DFT results

At the EAM (force field) level, CuAuCo [P3m1, No. 156] (+3% biaxial strain in the (11-20) plane) (remark: without LO-TO splitting) shows a top optical phonon of 212 cm-1.